First-principles data

formula & space group & system & theory & remark & result \\
\hline
dried amorphous SiO$_{2}$ with strained, exposed Si sites and 1.4 free OH/nm² & - & band of the bend of OH bonded to Si (one mode per cell) at the reacting site before the step O-H* + SiMe3(NMe2) → O-SiMe3* + HNMe2, in-plane cell area of 1.5 nm² & r²SCAN+rVV10 & such values missed their lab check in r2SCAN+rVV10; one small patch, and a learned potential made the glass & wave number (harmonic) 854 cm-1 \\
2H-aluminum nitride & - & (B$_{Al}$–N$_{i}$) defect complex, charge +2, Cs symmetry, local vibrational mode: the 4th highest of 5 & r2SCAN & may lie within the host's longitudinal optical band & wave number within the harmonic approximation 919 cm-1 \\
GaAs(110) fully covered with Ga–OH and As–H groups (one adsorbate per top-layer Ga or As) & - & gain peak (mostly the O-H stretch of OH bonded to Ga) in the infrared difference spectrum (after less before, reacting groups only, field normal to the surface, 20 cm-1 line width) of the step O-H* + SiMe3(NMe2) → O-SiMe3* + HNMe2, in-plane cell area of 1.4 nm² & r²SCAN+rVV10 & the product may have lower forms & wave number (harmonic) 3727 cm-1 \\
hydroxylated (-111) surface of monoclinic HfO$_{2}$ with 2.3 terminal OH/nm² and 2.3 bridging OH/nm² & - & band of the skeletal bend at CH bonded to two C and Hf (the lower in wavenumber of 2 such; 4 modes per cell) at the reacting site after the step O-H* + HfCp2Cl2 → O-Hf(C5H5)2Cl* + HCl, in-plane cell area of 1.3 nm² & rev-vdW-DF2 & such values missed their lab check in r2SCAN+rVV10; the product may have lower forms & intensity-weighted average harmonic wavenumber 600 cm-1 \\
hydroxylated (1-102) surface of α-Al$_{2}$O$_{3}$ at OH coverages of 4.1 nm⁻² (terminal) and 4.1 nm⁻² (bridging) & - & band of the O-H stretch of OH bonded to Al and Hf (the lower in wavenumber of 2 such; one mode per cell) at the reacting site after the step O-H* + HfCl4 → O-HfCl3* + HCl, in-plane cell area of 1.2 nm² & PBEsol & such values missed their lab check in r2SCAN+rVV10; the product may have lower forms & wave number (harmonic) 3540 cm-1 \\
hydroxylated (111) surface of bixbyite Y$_{2}$O$_{3}$ with a bridging OH density of 3.1 nm⁻² & - & band of the Si-O stretch of O bonded to Si and two Y (one mode per cell) at the reacting site after the step O-H* + SiMe3(NMe2) → O-SiMe3* + HNMe2, in-plane cell area of 1.9 nm² & PBEsol & such values missed their lab check in r2SCAN+rVV10; the product may have lower forms & wave number (harmonic) 926 cm-1 \\
β-Si$_{3}$N$_{4}$(0001) surface terminated with 6.0 NH$_{2}$ and 6.0 NH per nm² & - & band of the symmetric C-H stretch of CH2 bonded to C and N (mixed with the symmetric C-H stretch of CH3 bonded to N; one mode per cell) at the reacting site before the step N-Hf(NH2)(NEtMe)2* + NH3 → N-Hf(NH2)2(NEtMe)* + HNEtMe (earlier: Hf(NEtMe)4 binds at N-H and loses NEtMe as HNEtMe, then NH3 replaces the grafted group's NEtMe with NH2, releasing HNEtMe), in-plane cell area of 1.5 nm² & PBEsol & such values missed their lab check in r2SCAN+rVV10 & wave number (harmonic) 2809 cm-1 \\
zinc-blende ZnS & F-43m & S on Zn's site, charge +1, Cs but nearly C2v symmetry, local vibrational mode: the highest of 3 & r2SCAN & - & wave number within the harmonic approximation 399 cm-1; vibrational wavenumber in the harmonic approximation using a cell with 64 sites and a single k point 405 cm-1; ω$_{harm}$ (³²S → ³⁴S at the defect S atom) 394 cm-1 \\
Cu2O & Pn-3m & Zn on Cu's site next to interstitial H, charge 0, C1 but nearly Cs symmetry, local vibrational mode: the highest of 3, mainly a stretch of Zn-H & RPBE at r²SCAN's lattice & the structure may be metastable in r2SCAN & wave number within the harmonic approximation 1548 cm-1 \\
wurtzite zinc(II) oxide & P6$_{3}$mc, #186 & (Li$_{Zn}$–Li$_{i}$) defect complex, charge 0, Cs symmetry, local vibrational mode: the 2nd highest of 8, shared by the defect's Li and Li & r2SCAN & its lab check passed, but had no case like this; the structure may be metastable in r2SCAN & wave number within the harmonic approximation 653 cm-1; harmonic ω, ⁷Li→⁶Li at both defect Li sites 684 cm-1 \\
bare Mo(110) & - & band of the N-C stretch of CH2 bonded to two Mo and N (mixed with the N-C stretch of CH3 bonded to N; one mode per cell) at the reacting site after the step NMe2* → MeN=CH2* + H* (earlier: NMe2 is adsorbed alone), 1.1 nm² cell & PBEsol & such values missed their lab check in r2SCAN+rVV10; the product may have lower forms & wave number (harmonic) 889 cm-1 \\
bixbyite In2O3 & Ia-3 & Si on In's site next to Ti on In's site, charge +2, C1 symmetry, local vibrational mode: the highest of 5 found about its light atoms, mainly a stretch of O-Si & HSE06 at r²SCAN's lattice & its lab check passed, but had no case like this & wave number within the harmonic approximation 793 cm-1 \\
(2×1) reconstruction of clean Si(001) & - & band of the wag of GeH2 bonded to C and Si (mixed with the rock of CH3 bonded to Ge; one mode per cell) at the reacting site after the step GeH3CH3(g) → GeH2CH3* + H* (at the two atoms of one dimer (bare Si and bare Si)), in-plane cell area of 2.4 nm² & PBEsol & the product may have lower forms & wave number (harmonic) 623 cm-1 \\
wurtzite gallium(III) nitride & - & (Li$_{Ga}$–Sc$_{Ga}$) defect complex, charge -2, Cs symmetry, local vibrational mode: the 3rd highest of 9, mostly of atoms other than the defect's Li & RPBE at r²SCAN's lattice & may lie within the host's longitudinal optical band & wave number within the harmonic approximation 736 cm-1 \\
O/Ru(0001) at θ = 1/4 ML, hcp hollow sites, (2×2) & - & band of the antisymmetric N-C stretch of CH3 bonded to N (mixed with the rock of CH3 bonded to N; the higher in wavenumber of 2 such; 2 modes per cell) at the reacting site after the step Hf(NMe2)4 → Hf(NMe2)3* + NMe2*, in-plane cell area of 1.0 nm² & rev-vdW-DF2 & such values missed their lab check in r2SCAN+rVV10; the product may have lower forms & intensity-weighted average harmonic wavenumber 1130 cm-1 \\
bare Rh(111) & - & band of the Ti-Cl stretch of Cl bonded to Ti (one mode per cell) at the reacting site after the step TiCl4 → TiCl3* + Cl*, 1.0 nm² cell & r²SCAN+rVV10 & such values missed their lab check in r2SCAN+rVV10; the product may have lower forms & wave number (harmonic) 437 cm-1 \\
bare (110)-oriented W & - & band of the antisymmetric deformation of CH3 bonded to Si (2 modes per cell) at the reacting site after the step SiMe3(NMe2) → SiMe3* + NMe2*, in-plane cell area of 1.1 nm² & rev-vdW-DF2 & such values missed their lab check in r2SCAN+rVV10; the product may have lower forms & intensity-weighted average harmonic wavenumber 1392 cm-1 \\
boron nitride & F-43m, #216 & B$_{i}$, charge -1, Cs but nearly C2v symmetry, local vibrational mode: the 2nd highest of 3, mostly of atoms other than the defect's B & r2SCAN & - & wave number within the harmonic approximation 1542 cm-1; harmonic wavenumber ν̃ after ¹¹B → ¹⁰B isotope substitution of the defect boron atom 1543 cm-1; harmonic wavenumber after ¹⁴N → ¹⁵N isotope substitution at an N site 1.32 Å from the defect B atom 1514 cm-1 \\
clean monoclinic WO$_{3}$(001) surface & - & band of the W-O stretch of O bonded to Mo and W (mixed with the Mo-O stretch of O bonded to Mo and W; Mo-Cl stretch of Cl bonded to Mo; one mode per cell) at the reacting site after the step MoO2Cl2 → MoO2Cl* + Cl*, in-plane cell area of 1.1 nm² & PBEsol & such values missed their lab check in r2SCAN+rVV10; the product may have lower forms; less sure, as it couples to atoms that were held & wave number (harmonic) 438 cm-1 \\
2×1-reconstructed (100) face of germanium with one hydrogen atom chemisorbed on every dimer atom & - & band of the symmetric N-C stretch of CH3 bonded to N (3 modes per cell) at the reacting site after the step Ge-H* + Hf(NMe2)4 → Ge-Hf(NMe2)3* + HNMe2, in-plane cell area of 1.3 nm² & PBEsol & the product may have lower forms & intensity-weighted average harmonic wavenumber 951 cm-1 \\
zinc-blende indium(III) phosphide & - & (N$_{P}$–O$_{P}$) defect complex, charge -1, C1 but nearly Cs symmetry, local vibrational mode: the 4th highest of 5 & r2SCAN & - & wave number within the harmonic approximation 384 cm-1; ¹⁸O-labelled mode wavenumber in the harmonic approximation (label replacing the ¹⁶O of the defect) 366 cm-1 \\
amorphous InGaZnO$_{4}$ surface model (OH coverage = 6.9 nm⁻²) & - & band of the wag of SiH2 bonded to N and O (mixed with the scissor of SiH2 bonded to N and O; one mode per cell) at the reacting site before the step O-H* + O-SiH2(NEt2)* → (O)2SiH2* + HNEt2 (earlier: SiH2(NEt2)2 binds at O-H and loses NEt2 as HNEt2), in-plane cell area of 1.2 nm² & PBEsol & such values missed their lab check in r2SCAN+rVV10; one small patch, and a learned potential made the glass & wave number (harmonic) 909 cm-1 \\
TiN(111) surface with a complete O layer in place of the next N layer and H on a third of the O atoms & - & band of the O-H stretch of OH bonded to three Ti (4 modes per cell), in-plane cell area of 0.9 nm² & PBEsol & such values missed their lab check in r2SCAN+rVV10; an idealized termination & intensity-weighted average harmonic wavenumber 3692 cm-1 \\
Ir(111), with a quarter layer of O in fcc hollows (2×2) & - & band of the bend of CH bonded to two C and Ir (the 6th highest in wavenumber of 6 such; 3 modes per cell) at the reacting site after the step RuCp2 → Ru(C5H5)* + C5H5*, 1.0 nm² cell & PBEsol & such values missed their lab check in r2SCAN+rVV10; the product may have lower forms & intensity-weighted average harmonic wavenumber 836 cm-1 \\